Calculated properties

At the HSE06+D3 level, C10H8N2S2 in P21/c (at 6 GPa) shows a theoretical band gap of 3.08 eV.
At the DFT-PBEsol level, CoNi2Se4 in No. 12 shows a density of states within about 0.2 eV of the Fermi energy of 0.635 states/eV per atom.